DFT results

Formula; Space group; Case; Method; Specific surface energy [J m-2]
Ba2CuMn2F14; C2/c, no. 15; (001) surface plane; r2SCAN+U; 0.18
Rb2Pb(SeO3)2; R-3m, no. 166; (0001) surface plane; r2SCAN+rVV10; 0.30
Hf2Ni3Al5; Cmc21, no. 36; (151) surface plane, spin-unpolarized; r2SCAN meta-GGA; 2.09
LaPt3Si; P4mm; (001) surface; r2SCAN meta-GGA; 1.35
SiClF3; P21, no. 4; (011) surface plane; r2SCAN+rVV10; 0.10
FeCo4Ga; P3m1, no. 156; (01-11) surface plane; r2SCAN meta-GGA; 2.34
Sr3Ni2H9; I4/mmm, no. 139; (110) surface plane; r2SCAN meta-GGA; 0.65
LiSnSe2; Cm, no. 8; (001) surface plane; r2SCAN+rVV10; 0.49